Computed values

According to r2SCAN on HSE06 geometries, a nickel interstitial defect in α-alumina (charge +3, spin 1/2, about Ci symmetry, nucleus: Al with 6 O at 1.80 to 1.98 Å and 1 Ni at 2.28 Å, 2.28 Å from the atom with the most spin, mean of 2 alike) (remark: the isotropic part lacks core polarization) has an a_iso(²⁷Al) of -3.61 MHz and a b(²⁷Al) = (A∥ − A_iso)/2 of 1.14 MHz.

According to rev-vdW-DF2//r2SCAN+rVV10, the reaction O-Mn(iPr-amd)* + NH3 → O-Mn(NH2)* + HiPr-amd (co-reactant's ligand exchange; following O-H* + Mn(iPr-amd)2 → O-Mn(iPr-amd)* + HiPr-amd; the grafted Mn is bonded to one O and one OH of the surface; iPr-amd = N,N'-diisopropylacetamidinato) on α-cristobalite SiO2(101) with 4.9 single silanols per nm² (1.63 nm² cell) (remark: not checked against measurements; other bonds change too) has a reaction energy ΔE, separated reactants → separated products of -0.11 eV.

According to r2SCAN + T-matrix and Boltzmann transport, interstitial Cr in diamond-cubic Ge in Fd-3m (charge +1, 5 unpaired electrons, no free-carrier scattering, 1e20 defects/cm³) (remark: this method missed its lab check on dopants that give free carriers; leaves out scattering by the defect's spin or reorientation) has a lattice thermal conductivity at 300 K with defect scattering from force-constant changes only (defect mass neglected) of 44.3 W/mK.

At the r2SCAN+rVV10//rev-vdW-DF2 level, AlH(CH3)2 on aluminum-terminated RuAl(100) with a pre-existing acetylacetonate (acac) coverage of 2.5 per nm² (1.61 nm² cell, acac: acetylacetonate) (remark: the same calculation in rev-vdW-DF2 missed its lab check on clean surfaces; the clean surface's cell may differ in width) shows a ΔE_ads relative to the clean surface (positive = weaker adsorption) of 0.28 eV.

At the r2SCAN level, vacancy-mediated tungsten diffusion in Ag (silver) in Fm-3m (occupying the Ag lattice site, associated with a missing Ag atom) shows a Bader charge on W at the saddle point of 0.56 e, a transition-state tungsten magnetic moment of 2.90 μ_B, a relaxation volume at the saddle point of -2.6 Å3 and a closest W-Ag contact in the saddle-point configuration of 2.70 Å.

According to rev-vdW-DF2 + harmonic transition-state theory, near-surface diffusion of N away from the bulk in Ni/Si-terminated NiSi(010) (lattice axes b < a < c, N coverage 10.4 nm⁻² (6 atoms per cell), most weakly bound adatom moved from its most stable site up to 2.15 Å deep to its most stable surface site, other adatoms remaining on the surface) (remark: not checked against measurements; a host atom moved far off its site; metastable, as a structure with a displaced host atom lies lower; a lower route may have been missed; a lower minimum on the inner side makes the barrier from there higher; the saddle leads to a state with a displaced host atom) has a lg(k/s⁻¹) at 200 °C of 4.2, a lg(k/s⁻¹) at 300 °C of 5.8 and a lg(k/s⁻¹) at 400 °C of 6.8.

According to PBE0-D3(BJ)//ωB97X-D3(BJ), the gas-phase ligand-exchange reaction RuF5 + Al(C2H5)3 → Ru(C2H5)F4 + Al(C2H5)2F (remark: not checked against measurements; DFT didn't confirm the whole path; spin-contaminated; part of the path wasn't followed, so the barrier may be higher) has a transition-state enthalpy at 298 K (relative to the separated reactants, quartet path) of -221.7 kJ/mol.

At the HISS level, interstitial Ni in monoclinic HfO2 in P21/c (net spin 1 μB at charge +3 and 0 μB at charge +2) (remark: the host also self-traps holes; such barriers missed their lab check, and real ones can be far lower) shows a classical hole trapping barrier from configuration-coordinate potential energy curves, defect charge +2 before capture of 0.00 eV and a Marcus barrier for hole capture in charge state +2 of 0.00 eV.

At the harmonic transition-state theory on rev-vdW-DF2 level, CH3CCHNCH3* → CH3NCHCCH2* + H*, Al/Cu-terminated θ-CuAl2(101) (remark: this method missed its lab check on barriers; the surface itself rearranges) shows a log10 kf(200 °C) in s⁻¹ of 0.6, a log10 kf(300 °C) in s⁻¹ of 2.8 and a log10 kf(400 °C) in s⁻¹ of 4.4.

According to binary-encounter-Bethe (BEB) theory on G0W0 levels//ωB97X-D3(BJ), gaseous SnCl3(dmae) (name: trichloro(2-dimethylaminoethoxo)tin) (remark: not checked against measurements) has a total electron ionization cross section at 100 eV of 27.7 Å², a total electron ionization cross section at 200 eV of 21.8 Å², a total electron ionization cross section at 500 eV of 12.6 Å² and a total electron ionization cross section at 1000 eV of 7.63 Å².

According to r2SCAN+rVV10, the band of the Al-O stretch of O bonded to Al and two Zn (one mode per cell) at the reacting site after the step O-H* + O-AlCl2* → (O)2AlCl* + HCl (earlier: AlCl3 monomer binds at O-H and loses Cl as HCl) on InGaZnO4 (amorphous, surface OH: 6.9 nm⁻²) (1.2 nm² surface cell) (remark: one small patch, and a learned potential made the glass; other bonds also changed, which the equation doesn't show; the product may have lower forms) has an average length of the stretching bonds of 1.733 Å, a k∥ (Cartesian, interatomic, along the bond) of 18.5 eV/Å² and a relative weight of the specified vibration in the band of 31 %.

According to PBEsol ΔSCF on r2SCAN+rVV10 geometries, a C atom (in a molecule with no bond to the surface; bonded to 3 H and C; one of 2 alike) of intact adsorbed acetone on Si(100)-(2×1) slab with one OH at the same end of every dimer in a row and one H at the opposite end (adsorbed at a surface density of 0.85 × 10¹⁴ per cm²) (remark: not checked against measurements; the surface is metastable, as it has a lower form; at best metastable, as a reacted form is lower) has a C 1s XPS binding-energy shift relative to C bonded to 3 H and C in gaseous 2-propanone of -0.34 eV.

According to HSE06 at r2SCAN's lattice, a boron-on-gallium substitution in GaN (gallium nitride) (charge +1, C3v symmetry, local vibrational mode: the 2nd highest of 6, mostly of atoms other than the defect's B) has a harmonic frequency ω of 811 cm⁻¹.

According to ωB97M-V/SMD//B3LYP-D4, Si–Si scission by HF2⁻(aq) at SiH-Si in the Si(100) cluster model (dimer backbond, H-terminated Si9 cage) (associative attack at 1 molar etchant, with 3 more water molecules included explicitly) (remark: this method missed its lab check) has a gas-phase electronic term ΔE‡_gas of the Gibbs energy of activation at 25 °C of -41.1 kJ mol⁻¹, a continuum solvation contribution to ΔG‡ at 25 °C of 91.3 kJ mol⁻¹, a contribution of the zero-point energy change to the free energy of activation at 25 °C of 3.1 kJ mol⁻¹, a thermal enthalpy contribution to ΔG‡ at 25 °C of 4.9 kJ mol⁻¹ and a contribution of the entropy of activation to ΔG‡ at 25 °C (−TΔS‡) of 45.1 kJ mol⁻¹.

At the LAK on r2SCAN geometries level, a Ga atom (bonded to 4 O; 2.42 Å from the defect) at interstitial H (charge +1; as a hydroxyl; nearest metals Ga at 2.4 Å, Ga at 2.5 Å, Ga at 2.6 Å, In at 2.8 Å and Ga at 2.8 Å) in amorphous In-Ga oxide (In:Ga = 1:5) (remark: such values missed their lab check; a learned potential made the glass) shows a gallium-71 quadrupolar coupling C_Q of 17.8 MHz.

At the r2SCAN+rVV10 on rev-vdW-DF2 geometries level, an ordered monolayer of the alcohol C18H38O (R-OH → RO* + ½ H2, R = octadecyl) on unmodified gold (111) (remark: this kind of calculation missed its lab check; without the herringbone reconstruction) shows a packing density with the lowest energy per molecule among 3.92, 4.58 and 5.49 of 4.58 molecules/nm².

At the r2SCAN+rVV10 level, wurtzite ZnS containing 50 at.% magnesium relative to total cations (fully relaxed, single Zn24Mg24S48 SQS) shows a crystallographic density of 3.055 g/cm^3, an effective polar phonon frequency for E ⊥ c of 311 cm⁻¹ and an effective frequency of polar phonons polarised along c of 303 cm⁻¹.

According to RPBE, Co at the Σ3(111)[1-10] coherent twin boundary in fcc Ir (with 1.3 solute atoms per square nanometre) (remark: the same calculation in r2SCAN missed its lab check) has a lowest segregation energy E_seg,min with respect to the most stable solute site in bulk Ir (negative if bound) of -0.13 eV.

At the r2SCAN level, the C vacancy at the Si-core 90° Shockley partial in SiC (silicon carbide) in F-43m (Burgers vector 1/6⟨112⟩, line along ⟨110⟩, glide plane (111), core structure: glide set, with the double-period reconstruction, one defect per 12.3 Å of line) (remark: this method missed its lab check in Si) shows a defect–dislocation interaction energy at defect charge q = +2, with attraction counted as positive of 1.37 eV, a defect–dislocation interaction energy at defect charge q = +1, with attraction counted as positive of 1.99 eV and a defect–dislocation interaction energy at defect charge q = 0, with attraction counted as positive of 2.60 eV.

According to DD-PBE0 on HSE06 geometries, the yttrium–vacancy complex (Y_Zr–Va_O) in HfZrO4 (HZO) in Pc (polar orthorhombic phase, Hf and Zr in alternate (001) planes, charge +2, spin 1/2, on the O site with 1 Hf and 2 Zr at a mean 2.11 Å, about C1 symmetry, nucleus: Hf with 7 O at 2.05 to 2.22 Å, 2.14 Å from the atom with the most spin) has a Voronoi spin population of the atom of -0.019 electrons.

According to transition-state theory on RPBE with PBEsol's prefactor, a lone Ir adatom at a square-microfaceted A step on Pt(111) (remark: the same calculation in r2SCAN+rVV10 missed its lab check on barriers; functionals disagree on its spin; the prefactor is assumed, and may be tenfold off) has a single-path rate of adatom descent at the step via atomic exchange at 25 °C of 4.9e+10 s⁻¹ and a single-path rate of adatom descent at the step via atomic exchange at 100 °C of 1.1e+11 s⁻¹.

At the LAK on r2SCAN geometries level, W-doped MgZnO2 (Pmc2₁) with 3.12% of the Mg sites replaced by W (6.6×10²⁰ cm⁻³) (chemically ordered alloy, neutral supercell dopants, host r2SCAN lattice constants, m site symmetry, SOC neglected) (remark: not checked against measurements; another form is close in energy, and other methods may prefer it) shows a Fermi energy referenced to the CBM (RBA, dopant-free host, same electron density) of 0.740 eV and a density of states at EF with the host bands unperturbed and EF shifted to give the same electron concentration of 1.6e+21 per eV per cm³.

At the B2GP-PLYP-D3(BJ)//ωB97X-D3(BJ) level, the gas-phase dissociative electron attachment e⁻ + Zr(OMe)3(OSiMe3) → Zr(OMe)2(OSiMe3) + OCH3⁻ (remark: not checked against measurements) shows a 0 K thermochemical limit for the reaction of 3.46 eV.

According to RPBE + transition-state theory with a kT/h prefactor, a Si DB backed by three Si atoms near the Si(001)/HfO2 interface (0.7 Å into the Si from interface 2, the lower (001) face of Si against HfO2, total charge 0, reaction: Si-H + HF → Si-F + H2) (remark: one path at one site in one model; not checked against measurements) has a lg(kf/s⁻¹), ZPE-corrected, at 125 °C of -4.6, a lg(kf/s⁻¹), ZPE-corrected, at 400 °C of 2.8, a log10 k_−1 (k_−1 in s⁻¹, reverse step, ZPE-corrected) at 125 °C of -14.1 and a log10 k_−1 (k_−1 in s⁻¹, reverse step, ZPE-corrected) at 400 °C of -2.8.

According to r2SCAN+rVV10, vacancy-containing ZrO2, antipolar o-phase (Pbca), 1.56% of O lattice sites unoccupied without compensation (lattice-matched to the (111) plane of the polar phase at 0% biaxial strain, in its own lowest-energy orientation, Zr32O63 supercell) has a mean qB(Zr) of 2.65 e and a mean qB(O) of -1.35 e.

According to B3LYP-D4/C-PCM, the first transition state in the aqueous cleavage of the Si-N bond of Si(NHSiH3)(NH2)2-NH2 (a cluster model of silicon nitride) by acid hydrolysis with H3O⁺ (3 further explicit waters, etchant at 1 mol/L, associative path; at this point: Si-O forms) has a d(Si–N) for the bond to the leaving group of 1.726 Å and an angle θ between the incipient bond and the bond to the leaving group (LG) of 84 deg.

According to ωB97M-V//ωB97X-D3(BJ), gaseous CrCp(CO)(NO) (name: carbonyl(cyclopentadienyl)(nitrosyl)chromium) (remark: spin-contaminated; a ground state's spin is unsure) has an energy of the optimised cation relative to the vertically ionised molecule of -0.25 eV.

According to rev-vdW-DF2, single Sr atom on free-standing monolayer 1H-TaS2 with one S of the top layer substituted by O (where the adatom comes to rest after approaching the upper face) has a q_Bader(Sr) of 1.57 e, a Hirshfeld spin moment of Sr of 0.00 μ_B, a spin moment of the whole cell (N↑ − N↓) of 0.0 μ_B, a minimum Sr–O distance of 2.26 Å, a minimum Sr–S distance of 2.85 Å and a minimum Sr–Ta distance of 3.52 Å.

At the r2SCAN level, the monoclinic β polymorph of Ga2O3 (C2/m) with Ga-site Re doping (site fraction 4.17%, dopant density 1.6×10²¹/cm³) (ordered array of neutral impurities, 6 nearest-neighbor O, pure host's r2SCAN lattice, local symmetry Cs, spin-orbit coupling neglected) (remark: not checked against measurements; dopant states pin the Fermi level, so the carrier count is an estimate) shows a calculated average energy above Ev of the dopant-induced gap band in the majority-spin channel of 2.46 eV, a calculated E_min − E_VBM for the majority-spin impurity band in the gap of 2.27 eV, a calculated majority-spin in-gap impurity band maximum above the valence band edge of 2.64 eV, an electron occupancy of the in-gap impurity band in the majority-spin channel of 100 %, a Re character of the majority-spin in-gap impurity band of 77 % and a degree of localisation of the majority-spin in-gap impurity band on the atoms neighbouring Re of 14 %.

According to rev-vdW-DF2, a C6H8 (1,3-cyclohexadiene) adlayer on Rh(100) (1.82 nm² cell, chd: 1,3-cyclohexadiene) has a Φ at 0.6 adsorbates per nm² of 4.77 eV, an adsorbate Bader charge, averaged over the adlayer, at 0.6 adsorbates/nm² of -0.09 e, a Φ at 1.7 adsorbates per nm² of 3.98 eV, an adsorbate Bader charge, averaged over the adlayer, at 1.7 adsorbates/nm² of -0.19 e, a Φ at 2.2 adsorbates per nm² of 3.87 eV and an adsorbate Bader charge, averaged over the adlayer, at 2.2 adsorbates/nm² of -0.25 e.

According to RPBE on rescaled rev-vdW-DF2 geometries, the N-terminated (10-11) surface of epsilon-phase TaN containing one I-on-Ta point defect at a depth of 3.3 Å (remark: the same calculation in rev-vdW-DF2 missed its lab check on pure metals) has a ΔE for host + HI(g) → host with I replacing one Ta + ½ H2(g) + Ta(s) of 7.90 eV.

According to r2SCAN + one-dimensional multiphonon theory with HSE06 coupling, Hf on Al's site in wurtzite AlN in P63mc (net spin 1 μB at charge 0 and 2 μB at charge -1) (remark: the spin is unsure; such values missed their lab check badly, and real capture can be far faster) has a direct multiphonon electron capture cross-section at 300 K, charge state 0 of 2.6e-18 cm².